First-principles data

When substitutional Mn in molybdenum (Mo) (space group Im-3m) is calculated with PBEsol (remark: it's magnetic in only some functionals), the local magnetic moment of the Mn defect atom, positive when parallel to the cell's total moment is 2.33 Bohr magnetons.